reduced-density amorphous InGaZnO4 (ρ = 5.24 g cm⁻³), O atom (bonded to 1 In, 1 Ga and 1 Zn; 2.83 Å from the defect) at an O vacancy holding one H (charge +1; as H on metal; the missing O was bonded to 2 Ga and 1 Zn; nearest metals Ga at 1.7 Å, Ga at 1.8 Å, Zn at 3.4 Å, Ga at 3.9 Å and In at 3.9 Å)
functional: r²SCAN
remark: such values missed their lab check; a learned potential made the glass
C_Q (e²qQ/h) of ¹⁷O: 5.40 MHz
ηQ: 0.50